| Crystal | Space group | Case | Functional | Result |
|---|---|---|---|---|
| stannite-type CdCu2Se4Sn | - | Ru_Cu, site fraction 1/8 | PET-OMat-S+D3(BJ) (machine-learned potential) | substitution energy 1.87 eV |
| LaTl5Te4 | C2/m | (100) surface, 9.9 Å film | hybrid DFT (HSE06) | calculated energy band gap 1.86 eV |